Q: What does DFT-PBEsol give for Cl5Cs2MoO in #107?
A: The Debye characteristic temperature from elastic data is 140.0 K.